{"compound": "triclinic Cr4SbP7", "space_group": "No. 1", "system": "at 10 GPa", "method": "DFT-HSE06", "calculated band gap [eV]": 0.00}
{"compound": "monoclinic SnReS4", "space_group": "No. 10", "method": "DFT (LDA)", "density of states within about 0.2 eV of the Fermi level [states/eV per atom]": 0.642}
{"compound": "triclinic MgCoCl3I", "space_group": "No. 1", "method": "DFT-HSE06", "largest spin moment on one atom [μB]": 2.608}
{"compound": "monoclinic PbGe3SSe3", "space_group": "No. 8", "system": "-2.25% uniaxial strain along [010], other dimensions held", "method": "vdW-DF2", "energy relative to the unstrained cell [meV/atom]": 3.190, "uniaxial stress, positive in tension [GPa]": -1.552}
{"compound": "Pt3Fe4", "space_group": "I4/mmm", "method": "MACE-MPA-0 (machine-learned potential)", "volume [Å³/atom]": 13.8}
{"compound": "Cs2RbLaF6", "space_group": "Fm-3m", "method": "PET-MAD-S 1.6 (machine-learned potential)", "remark": "without LO-TO splitting", "highest zone-center phonon [cm-1]": 463}
{"compound": "LiCd2ScTe4", "space_group": "I-42m", "method": "DD-r2SCANH", "calculated band gap [eV]": 2.75}
{"compound": "tetragonal Pt2Si3", "space_group": "No. 116", "method": "DFT-r2SCAN", "volume [Å³/atom]": 15.5}
{"compound": "monoclinic CdHgZn2S3Se", "space_group": "No. 8", "method": "PET-OMat-S (machine-learned potential)", "formation energy [eV/atom]": -0.57}
{"compound": "Fe2Co2Pd3", "space_group": "R3m", "method": "DFT-HSE06", "remark": "doubtful: it includes the strain energy of another functional's geometry", "formation energy [eV/atom]": -0.17}
{"compound": "tetragonal Ta5CoSi2", "space_group": "No. 115", "method": "M06-SX", "calculated band gap [eV]": 0.00}
{"compound": "L10 FePd", "system": "spins parallel", "method": "DFT-PBEsol", "lattice constant a [Å]": 2.665, "lattice constant c [Å]": 3.709, "density [g/cm³]": 10.22, "mean distance to the nearest neighbour [Å]": 2.644, "measured": "FePd (L1_0, P4/mmm): a = 2.73, c = 3.73 Å (small primitive tetragonal cell)"}